HSE12 run on VNbO4 [C2/c], (010) surface, 10.0 Å film finished: electron affinity = 4.06 eV
HSE06+D3 run on SiSe2 [P-4m2], sheet, 1 layer finished: electron affinity = 3.38 eV